First-principles data

| Compound | Symmetry | Case | Method | Computed E$_{g}$ [eV] | observed |
|---|---|---|---|---|---|
| Be$_{2}$GeSiAs$_{4}$ | I$\bar{4}$, no. 82 | - | r²SCANh | 1.32 | - |
| InGaO$_{3}$ | P6$_{1}$, no. 169 | -2% uniaxial strain along [0001] | HSE06 | 3.65 | unstrained InGaO3 (β-Ga2O3 type, C2/m): band gap = 3.3 eV (approximate) |
| GeMoSe$_{3}$Te | Pm, no. 6 | on the lattice of SnMoSe3Te | HSE06 | 0.00 | - |
| C$_{23}$H$_{11}$F$_{5}$Te$_{2}$S$_{2}$ | P$\bar{1}$, no. 2 | - | rVV10 | 1.41 | - |
| FeMn$_{3}$Ni$_{3}$ | R3m, no. 160 | -1.6% uniaxial strain along [0001] | LDA | 0.00 | - |
| Mg2RuH6 | Fm-3m | - | MS2 | 3.65 | - |
| In2TaNbO8 | P2 | +2.4% biaxial strain in the (010) plane | HSE06@PBE | 5.06 | - |
| Ti$_{3}$C$_{2}$ | R$\bar{3}$m, no. 166 | at 5 GPa | PBEsol | 0.00 | - |